Simulation summary

Compound; Space group; System; Method; Mean atomic volume [Å³/atom]
Sr2Au2PAs; P-6m2; +2.4% uniaxial strain along [11-20]; PBEsol; 23.6